HSE gives a near-interface Ga vacancy, SiO$_{2}$ on (1$\bar{1}$00) GaN (0.6 Å from interface 2 on the GaN side, at a site with 3 N and 1 O nearest neighbours) (remark: one site in one model; a metastable level; includes a wider rearrangement of the stack; the carrier is trapped on other atoms nearby; not converged with the cell's size; this method missed its lab check; includes rebonding) a vertical level above valence band of GaN (charge +3 to +2) of 2.50 eV, a relaxation energy after the vertical transition (charge +3 to +2) of 1.41 eV, a vertical level above valence band of GaN (charge +2 to +3) of -0.14 eV, a relaxation energy after the vertical transition (charge +2 to +3) of 1.23 eV and a mass-weighted displacement ΔQ between the charge states (+3/+2) of 17.4 amu^½ Å.

PBE0-D4//rev-vdW-DF2 gives Fe(C$_{7}$H$_{4}$F$_{6}$P)$_{2}$(cr) (C2/c phase, molecular solid, 2 formula units in each primitive cell) (remark: the same calculation in rev-vdW-DF2 missed its lab check on differences between like compounds) a static sublimation energy (no vibrations) of 99.1 kJ/mol, a sublimation enthalpy at 298 K of 94.3 kJ/mol and a D4 dispersion part of the static sublimation energy of 109.7 kJ/mol.

LAK ΔSCF on r2SCAN geometries predicts that an In atom (with a share of the trapped electrons; neighbours O at 2.18, 2.22, 2.24 and 2.26 Å; nearest metal In at 2.94 Å; 1.61 Å from the defect) at an O vacancy (charge 0; the missing O was bonded to 3 In; nearest metals In at 1.6 Å, In at 1.8 Å, In at 2.3 Å, Ga at 3.6 Å and In at 3.8 Å) in amorphous In-Ga oxide (In:Ga = 3:1) (remark: not checked against measurements; a learned potential made the glass) has a core-level In 3d binding-energy shift (relative to its element's mean in the defect-free film) of -0.20 eV.

r²SCAN predicts that Rh$_{\mathrm{Ge}}$ in rutile germanium oxide in P4$_{2}$/mnm, no. 136 (most stable geometry for each charge state) (remark: not checked against measurements) has a relaxation volume (charge +1, Fermi level at the valence band top) of 3.8 Å³ and a relaxation volume (charge +1, Fermi level at the conduction band bottom) of 12.0 Å³.